Computed values

In_6 cluster on monolayer WSe2, best structure from the search, no reaction with the substrate | rev-vdW-DF2 (remark: the same calculation in r2SCAN+rVV10 missed its lab check) | binding energy per atom against isolated adatoms (positive if bound): 0.78 eV | binding energy per atom against free atoms (positive if bound): 1.72 eV | energy to split into adsorbed clusters of 4 and 2 atoms: 1.50 eV | energy to split into adsorbed clusters of 3 and 3 atoms: 2.08 eV
bare copper(111), reaction Hf(NMe2)4 → Hf(NMe2)3* + NMe2* (Hf(NMe2)4 = tetrakis(dimethylamido)hafnium) at a full inhibitor layer of hexafluoroacetylacetone (enol) (bound by Hhfac → C5HO2F6* + ½ H2; 2.7 per nm²), less one molecule per cell,, cell footprint 1.48 nm², gas pressure set to 10 Pa | transition-state theory on r²SCAN+rVV10 (remark: not checked against measurements; the inhibitors move aside, over an unknown barrier; the product can fall back, so it assumes a further step that takes 1 s; with estimated vibrations) | log10 of the net rate per site in s⁻¹, ignoring competing reactions (150 °C): -19.9 | log10 of the net rate per site in s⁻¹, ignoring competing reactions (250 °C): -19.6 | log10 of the net rate per site in s⁻¹, ignoring competing reactions (350 °C): -19.4
α-quartz SiO2 (space group P3221), Al on Si's site next to B on Si's site, charge -1, C1 symmetry, local vibrational mode: the only one, in a phonon gap | RPBE at r²SCAN's lattice (remark: its lab check passed, but had no case like this; may lie within the host's longitudinal optical band) | harmonic wavenumber: 850 cm-1
gaseous HfMeCl, name: chloro(methyl)hafnium | ωB97X-D3(BJ) | zero-point energy: 0.924 eV | lowest harmonic wavenumber: 74 cm-1 | highest harmonic wavenumber: 3159 cm-1
gas-phase dissociative electron attachment e⁻ + Ti(OMe)4 → Ti(OMe)3 + OCH3⁻ | B2GP-PLYP-D3(BJ)//ωB97X-D3(BJ) (remark: not checked against measurements) | thermochemical threshold energy at 0 K: 2.62 eV
aqueous Si-O scission with the HF/H3O⁺ pair as the etchant (Si(OSiH3)3-OH cluster for SiO2), associative route in 1 M pre-associated etchant with 3 extra explicit solvent waters | DLPNO-CCSD(T)/CBS//B3LYP-D4 plus ωB97M-V/SMD solvation (remark: this method missed its lab check) | Gibbs energy of the reactant complex relative to the separated reactants (25 °C): 26.8 kJ/mol | Gibbs energy of the first transition state relative to the separated reactants (Si-F forms and 2 H transfers, 25 °C): 82.5 kJ/mol | Gibbs energy of the first intermediate relative to the separated reactants (adduct, 25 °C): 57.8 kJ/mol | Gibbs energy of the second intermediate relative to the separated reactants (adduct, 25 °C): 35.5 kJ/mol | Gibbs energy of the third transition state relative to the separated reactants (Si-O breaks, 25 °C): 43.5 kJ/mol | Gibbs energy of the product complex relative to the separated reactants (25 °C): 4.7 kJ/mol
an isolated pair of neutral Ar and Os atoms, lowest electronic state found, head-on collision, by centre-of-mass energy | scalar-relativistic ωB97M-V (remark: not checked against measurements; lacks spin-orbit coupling, which matters here) | distance of closest approach (at 1 eV): 2.352 Å | distance of closest approach (at 3 eV): 1.945 Å | distance of closest approach (at 10 eV): 1.634 Å | distance of closest approach (at 30 eV): 1.361 Å | distance of closest approach (at 100 eV): 1.076 Å
Ti-terminated rock-salt TiN(111) / MnP-type NiSi(010) junction, stack order bottom → top, 15:4 coincidence-lattice match, strained by at most 3%, twist angle 6° between consecutive crystals' close-packed rows | DFT-r2SCAN (remark: an idealized interface) | net Bader charge per area of the lower TiN: 7.1 e/nm² | net Bader charge per area of the upper NiSi: -7.1 e/nm²
isolated Bi atom on a suspended pristine 1T-TiS2 monolayer, at the transition state for crossing the sheet | r²SCAN+rVV10 | distance from the sheet's mid-plane: 1.19 Å | Bader charge of Bi: 0.69 e | shortest Bi-S distance: 2.55 Å | shortest Bi-Ti distance: 2.68 Å | deformation energy of the sheet: 5.17 eV
free-standing (001) slab of polar orthorhombic (Pca21) HfO2 with 6 cation layers, polar axis ∥ c, 1 (O → NH)/26 Å² on each face, +/− faces defined by as-cut P | HSE06 on r²SCAN+rVV10 geometries (remark: not checked against measurements; the film left that phase as it relaxed, and what it became depends on the search; rough, as the bare film leaves this phase) | energy change from the bare film (per O replaced by NH, taking up NH3 and giving off H2O, negative if favorable): 1.048 eV
aqueous [Co(C2H4NO2)2(H2O)2], octahedral, quartet, ligand bound by 2 amine N and 2 carboxyl O; ligand, in any protonation state: glycinate | ωB97M-V/SMD//B3LYP-D4 with no outer waters | HOMO energy: -9.022 eV | LUMO energy (may be a diffuse state): 0.653 eV | continuum solvation energy: -262.7 kJ/mol | dipole moment: 22.04 D
Hg3NbF6 (space group P-31m), r2SCAN structure | DFT-HSE06 (remark: without dispersion, so weakly bound layers or chains may lie too far apart) | ballistic conductance per area (across the (0001) plane): 0.00434 ×10¹⁵ S/m² | ballistic conductance per area (across the (10-10) plane): 0.390 ×10¹⁵ S/m² | ballistic conductance per area (across the (11-20) plane): 0.385 ×10¹⁵ S/m² | ballistic conductance per area (across the (10-11) plane): 0.336 ×10¹⁵ S/m²